When tellurium dioxide (TeO2) [#88] is calculated with r2SCAN+rVV10, the calculated band-gap energy is 2.72 eV. Experiment gives TeO2 (α, P41212) an optical gap of 3.75 eV.

When the H_i defect in ZrNiB2 [#63] is calculated with r²SCAN, the binding energy for single-H insertion is -0.91 eV, the lattice volume expansion due to a single hydrogen interstitial is 2.0 Å3 and the change in the cell's net magnetic moment due to a single hydrogen interstitial is 0.00 μ_B.

When LaThC2 [R-3m] is calculated with r2SCAN+rVV10, the bulk modulus is 116 GPa.

We ran r²SCAN on the (001) surface of Lu2Si2O7 [P43212] and found that its IP is 6.00 eV.

We ran r²SCAN on SrY3GaS3 [#221] and found that its V/N is 23.8 Å3/atom.

We ran r²SCAN on NiPtAl [#189] and found that its mass per unit volume is 11.97 g/cm^3, its decomposition energy (negative if stable) is 82 meV atom⁻¹, its cohesive energy per atom is 5.32 eV atom⁻¹ and its N(E_F) is 0.53 per eV per atom.

We ran r2SCAN+U on Rb6Fe6SnSi17O48 [#1] and found that its bulk modulus is 54 GPa.

We ran r²SCAN on a (010)-oriented surface of PdSbO4 [#14] and found that its surface formation energy is 1.12 J/m^2.